Computed values

| Formula | Space group | System | Functional | Remark | Energy of formation [eV] |
|---|---|---|---|---|---|
| Al2S3 | R-3 | neutral S vacancy, in the aluminum-rich limit, using a cell of 70 atoms | PET-OMAD-S (machine-learned potential) | - | 2.07 |
| SrRhGe2Si | I4mm | neutral Ge vacancy, 25-atom cell, from the pure elements | r2SCAN+D3(BJ) | doubtful: it includes the strain energy of another functional's geometry | 1.88 |
| Ga5Al2As6Sb | R3m | neutral Ga vacancy (site 5 of 5), 42-atom supercell, elemental reference states | HSE06 | doubtful: it includes the strain energy of another functional's geometry | 4.24 |
| TiCo4Pt | F-43m | neutral Co vacancy, 24-atom supercell, elemental reference states | PBEsol | doubtful | 1.03 |
| In4GaAl2As7 | R3m | neutral Al-on-In antisite defect (site 4 of 4), 42-atom supercell, elemental reference states | MS-B86bl | doubtful: it includes the strain energy of another functional's geometry | -0.79 |
| Ga2Al2NP3 | P1 | neutral Ga-on-P antisite defect (site 2 of 3), 32-atom supercell, elemental reference states | MS-PBEl | doubtful: it includes the strain energy of another functional's geometry | 2.90 |
| Sn2GeSi3N8 | R3m | neutral Sn vacancy (4-fold site), 28-atom supercell, elemental reference states | MACE-MPA-0+D3(BJ) (machine-learned potential) | - | 5.72 |
| Hf2ZrS4Se2 | P3m1 | neutral native S interstitial, 36-atom supercell, elemental reference states | r2SCAN+D3(BJ) | - | 1.19 |